Compound	Space group	System	Method	Remark	Diffusion barrier with -2% equibiaxial strain applied in the (111) plane (most favourable orientation) [eV]
Au	Fm3̄m	V_Au-mediated Re_Au diffusion, path: the lowest for long-range travel	PBEsol	it may have changed its form; this method missed its lab check	1.813